1L ZrSe3 supported on Cu(111)
functional: r2SCAN+rVV10 with HSE06 band edges
remark: the sheet didn't stay whole; this method failed a lab check: a barrier's change between two contacts, against spectra
Schottky barrier height for electrons: 0.217 eV
Schottky barrier height for holes: 1.007 eV

1L α-In2Se3 (tetrahedral In down) supported on Ta2Se
functional: r2SCAN+rVV10
unrelaxed W_sep: 0.330 J/m2
monolayer–substrate separation: 3.145 angstrom
WF of the contact: 3.766 eV
VL shift on addition of the two-dimensional layer: 1.688 eV

interface between Au and ZnO(10-10)
functional: DFT (r2SCAN)
energy per unit interface area: 1.25 J/m2

tetragonal AlInAs2(100) [zincblende (110)]/SiC(100) [F-43m]
functional: r2SCAN+rVV10 with HSE06 band edges
valence band offset Ev(AlInAs2) − Ev(SiC): 0.81 eV
conduction band offset Ec(AlInAs2) − Ec(SiC): -0.02 eV

ferroelectric orthorhombic HfO2(110) with a monoclinic La2SiO5(10-1) overlayer
functional: r2SCAN+rVV10
W_sep: 1.85 J/m2
shortest distance across the interface: 2.05 angstrom
interface dipole Δ: 0.05 eV

Pb(111) on Y2SiO5(001) (X2 oxyorthosilicate structure)
functional: r2SCAN+rVV10
remark: this method failed a lab check: a work of adhesion's change between two substrates
W_sep: 0.58 J/m2
Wad (capped at 2γ_metal): 0.58 J/m2
wetting angle θ: 76 degrees

interface between WSi2 and InAs(110)
functional: DFT (r2SCAN)
energy per unit interface area: 1.98 J/m2

interface between CoGa3 and 4H-SiC(0001)
functional: DFT (r2SCAN)
energy per unit interface area: 1.70 J/m2

Sn-terminated SrSnO3(010) with a Ru(0001) overlayer
functional: r2SCAN+rVV10
remark: this method failed a lab check: a work of adhesion's change between two substrates
W_sep: 2.31 J/m2
Wad (capped at 2γ_metal): 2.31 J/m2
wetting angle θ: 107 degrees

interface between Hf2Ni and GaP(001)
functional: r2SCAN with HSE06 band edges
remark: this method failed its lab check
Schottky barrier height for electrons: 1.04 eV
Schottky barrier height for holes: 1.20 eV

InP/In0.875Al0.125P on InP(001)
functional: HSE06 + SOC
conduction band offset Ec(In0.875Al0.125P) − Ec(InP): 0.167 eV
valence band offset Ev(InP) − Ev(In0.875Al0.125P): 0.021 eV
calculated band gap of InP: 1.384 eV
calculated band gap of In0.875Al0.125P: 1.573 eV

cubic Ir(100) with a cubic La2O3(110) overlayer
functional: r2SCAN+rVV10
remark: this method missed its lab check
film's static dielectric constant along the surface normal: 16.7